Computed values

Task: estimate the DFT-HSE06 result for substitutional Hg on the Al site (Hg_Al) in AlN (aluminum nitride) (q = 0, S = 1/2, approximately C_3v symmetry).
Answer: total net spin on aluminum atoms 0.00 electrons, total net spin on mercury atoms 0.10 electrons and total net spin on nitrogen atoms 0.90 electrons

Task: estimate the r²SCAN on HSE06 geometries result for Na on Al's site in alpha-Al2O3 (R-3c) (charge 0, spin 1, about C1 symmetry).
Answer: total net spin on aluminum atoms -0.03 electrons, total net spin on sodium atoms 0.02 electrons and total net spin on oxygen atoms 2.00 electrons